DFT results

compound; system; theory; change in outward dipole moment per cell after the reaction step and removal of any gaseous product, relative to the surface before the step [e Å]
Si(111), with one H on each top Si atom; etch step (*Si)GeH3 + HF(g) + H2O(g) → *SiH + GeH3F(g) + H2O(g) (HF breaking the last Ge-Si back bond, with H2O as the proton's relay), 1.15 nm² cell; r2SCAN+rVV10; 0.00